Simulation summary

| formula | space group | system | theory | remark | energy relative to the Pmm2 ordering with 33% unlike pairs [meV per atom] |
|---|---|---|---|---|---|
| TaWN2 | #25 | ordering with Pmm2 symmetry, 17% of pairs unlike | DFT (r2SCAN) | doubtful: it includes the strain energy of another functional's geometry | 2.120 |